Calculated properties

1. orthorhombic Ni₃Pd (space group Cmmm): PBE (remark: doubtful: the average over energy may be far from the value at the Fermi level itself, and can even change the other way) density of states within about 0.2 eV of the Fermi level 1.438 states/eV per atom
2. Y2Al2GeSi (space group Amm2), at 16 GPa: r2SCAN density of states within about 0.2 eV of the Fermi level 0.243 states/eV per atom
3. RuNiBi2 (space group P-3m1): vdW-DF-C09 density of states within about 0.2 eV of the Fermi level 0.701 states/eV per atom, mean Fermi velocity 4.899 10⁵ m/s, shear modulus (Hill average) 42.77 GPa, Young's modulus (Hill average) 114.1 GPa, elastic constant C11 149.2 GPa, elastic constant C12 90.73 GPa
4. orthorhombic TiW (space group Cmmm), -1.5% uniaxial strain along [010]: r2SCAN density of states within about 0.2 eV of the Fermi level 1.307 states/eV per atom, mean Fermi velocity 4.139 10⁵ m/s, energy relative to the unstrained cell 3.134 meV/atom, uniaxial stress, positive in tension -3.985 GPa
5. tetragonal Ba₂TiNbO₆ (space group P4/mmm), -1% biaxial strain in the (001) plane: LDA density of states within about 0.2 eV of the Fermi level 0.203 states/eV per atom, energy relative to the unstrained cell 3.433 meV/atom, mean in-plane stress, positive in tension -4.425 GPa
6. orthorhombic TaW (space group Cmmm), -2.25% uniaxial strain along [001]: SCAN density of states within about 0.2 eV of the Fermi level 0.699 states/eV per atom, mean Fermi velocity 6.754 10⁵ m/s
7. ReSeTe, isolated sheet: WC density of states within about 0.2 eV of the Fermi level 0.768 states/eV per atom
8. trigonal Ga₂NP (space group P3m1), -1.2% uniaxial strain along [0001]: WC density of states within about 0.2 eV of the Fermi level 0.078 states/eV per atom
9. hexagonal VMo₂CrN₄ (space group P6̄m2), +3.6% shear strain between [11-20] and [0001]: PBE density of states within about 0.2 eV of the Fermi level 0.469 states/eV per atom
10. hcp osmium: r2SCAN density of states within about 0.2 eV of the Fermi level 0.578 states/eV per atom, mean Fermi velocity 8.158 10⁵ m/s, melting point 3084 K; vs experiment: melting point = 3300 K (hexagonal)
11. CuInO2 (space group P4mm): PBE density of states within about 0.2 eV of the Fermi level 0.383 states/eV per atom
12. orthorhombic La₂PtAlSi₂ (space group Imm2): PBE density of states within about 0.2 eV of the Fermi level 0.643 states/eV per atom